Within HSE06 on r²SCAN geometries, a Zn atom (bonded to 4 O; 3.67 Å from the defect) at an O vacancy (charge +2; the missing O was bonded to 1 In and 1 Ga; nearest metals In at 2.4 Å, Ga at 2.5 Å, In at 3.0 Å, Ga at 3.3 Å and Zn at 3.3 Å) in underdense amorphous InGaZnO4 of density 4.75 g/cm³ (remark: such values missed their lab check; a learned potential made the glass; includes a lasting rearrangement of the glass) is found to have a ⁶⁷Zn NQCC (C_Q) of 19.3 MHz.